First-principles data

HSE06 ΔSCF on r²SCAN+rVV10 geometries gives a C atom (in a molecule with no bond to the surface; bonded to H, 2 C and Ru; one of 5 alike) of intact adsorbed (2,4-dimethylpentadienyl)(ethylcyclopentadienyl)ruthenium on β-Si3N4(0001) (6.0 NH2/nm², 6.0 NH/nm²) (surface concentration Γ = 0.67 nm⁻²) (remark: its lab check passed, but had no case like this) a C 1s BE (vs. E_vac of the adsorbate-free surface, one-point calibration to experiment) of 289.41 eV.
r²SCAN ΔSCF on r²SCAN+rVV10 geometries predicts that a C atom (in C14H18Ru; bonded to 2 H and 2 C; one of 2 alike) of reacted Ru(EtCp)2 (rearranged) on bare Ru(0001) slab (surface concentration Γ = 0.99 nm⁻²) (remark: its lab check passed, but had no case like this; other products may be lower; the hole is probably overscreened in this small cell; a charge-transfer final state, so the main line may lie higher) has a C 1s BE (vs. EF, one-point calibration to experiment) of 285.59 eV.
RPBE ΔSCF on r²SCAN+rVV10 geometries gives a C atom (bonded to 2 F, and to 2 Mo of the surface) of intact adsorbed CF2 on p(2×1)-O/Mo(110) (0.5 ML, threefold hollow) (surface concentration Γ = 0.89 nm⁻²) (remark: its lab check passed, but had no case like this) a C 1s BE (vs. EF, one-point calibration to experiment) of 286.03 eV.
HSE06 ΔSCF on r²SCAN+rVV10 geometries predicts that a C atom (bonded to O and Co; C-O 1.14 Å, C-Co 1.80 Å; one of 5 alike) of intact adsorbed dicobalt hexacarbonyl tert-butylacetylene on F-terminated m-HfO2(-111) (18.3 F nm⁻²) (surface concentration Γ = 0.76 nm⁻²) (remark: its lab check passed, but had no case like this; the surface is metastable, as it has a lower form; a bond of the surface opens; less sure, as electrons probably drifted into a level that the hole pulls down) has a C 1s BE (vs. E_vac of the adsorbate-free surface, one-point calibration to experiment) of 293.55 eV.
r²SCAN ΔSCF on r²SCAN+rVV10 geometries predicts that a C atom (in C2H5; bonded to 2 H and C, and to O of the surface) of reacted ZnEt2 (split into C2H5Zn (on Cu and O) and C2H5O (with O from the slab, with no bond to the surface)) on bare Cu2O(111) (coverage 0.81 per nm²) (remark: its lab check passed, but had no case like this; another termination may be more stable; the surface is metastable, as it has a lower form; includes a rearrangement of the slab; other products may be lower; less sure, as electrons probably drifted into a level that the hole pulls down) has a C 1s BE (vs. E_vac of the adsorbate-free surface, one-point calibration to experiment) of 291.30 eV.
r²SCAN ΔSCF on r²SCAN+rVV10 geometries predicts that a C atom (in a molecule with no bond to the surface; bonded to 2 H, O and C; one of 2 alike) of intact adsorbed SiHMe(OEt)2 on α-cristobalite SiO2(101) with 4.9 single silanols per nm² (coverage 0.61 per nm²) (remark: its lab check passed, but had no case like this) has a C 1s BE (vs. E_vac of the adsorbate-free surface, one-point calibration to experiment) of 292.37 eV.
HSE06 ΔSCF on r²SCAN+rVV10 geometries predicts that a C atom (bonded to 3 H and Si; one of 2 alike) of intact adsorbed SiMe2(NMe2)2 on bare (0001)-oriented slab of hexagonal La2O3 (surface concentration Γ = 0.83 nm⁻²) (remark: its lab check passed, but had no case like this; a little less sure, as it converged slowly) has a C 1s BE (vs. E_vac of the adsorbate-free surface, one-point calibration to experiment) of 288.20 eV.
r²SCAN ΔSCF on r²SCAN+rVV10 geometries predicts that a C atom (bonded to 3 H and N; one of 2 alike) of intact adsorbed SiMe3(NMe2) on fluorinated wurtzite ZnO(10-10), with 11.9 F per nm² (coverage 0.75 per nm²) (remark: its lab check passed, but had no case like this; the surface is metastable, as it has a lower form; a bond of the surface opens) has a C 1s BE (vs. E_vac of the adsorbate-free surface, one-point calibration to experiment) of 292.23 eV.
r²SCAN ΔSCF on r²SCAN+rVV10 geometries gives a C atom (in C9H24HfN3; bonded to 2 H, N and C; one of 3 alike) of the adsorbed product of the step O-H* + Hf(NEtMe)4 → O-Hf(NEtMe)3* + HNEtMe on hydroxyl-terminated monoclinic ZrO2 (-111) (terminal OH: 2.3 nm⁻², bridging OH: 2.3 nm⁻², H2O: 2.3 nm⁻²) (surface concentration Γ = 0.75 nm⁻²) (remark: its lab check passed, but had no case like this; the product may have lower forms) a C 1s BE (vs. E_vac of the adsorbate-free surface, one-point calibration to experiment) of 290.00 eV.
HSE06 ΔSCF on r²SCAN+rVV10 geometries predicts that a C atom (in C2H6Ga; bonded to 3 H and Ga; one of 2 alike) of the adsorbed product of the step O-H* + GaMe3 → O-GaMe2* + CH4 on hydroxylated anatase TiO2(001), with 4.7 terminal OH per nm² (coverage 0.78 per nm²) (remark: its lab check passed, but had no case like this; the real surface's full reconstruction is left out; the product may have lower forms) has a C 1s BE (vs. E_vac of the adsorbate-free surface, one-point calibration to experiment) of 288.67 eV.
r²SCAN ΔSCF on r²SCAN+rVV10 geometries gives a C atom (in C5H5Mg; bonded to H, 2 C and Mg; one of 5 alike) of reacted MgCp2 (split into C5H5Mg (on Cu) and C5H5 (on Cu)) on bare Cu(100) slab (surface concentration Γ = 0.99 nm⁻²) (remark: its lab check passed, but had no case like this; other products may be lower; a charge-transfer final state, so the main line may lie higher) a C 1s BE (vs. EF, one-point calibration to experiment) of 284.48 eV.
PBEsol ΔSCF on r²SCAN+rVV10 geometries gives a C atom (in C5H5; bonded to H and 2 C; one of 2 alike) of the adsorbed product of the step RuCp2 → Ru(C5H5)* + C5H5* on Pt(111) with a quarter monolayer of O adsorbed at fcc hollows in a (2×2) pattern (surface concentration Γ = 0.94 nm⁻²) (remark: its lab check passed, but had no case like this; the program warned about the relaxation's electronic state; the product may have lower forms) a C 1s BE (vs. EF, one-point calibration to experiment) of 283.56 eV.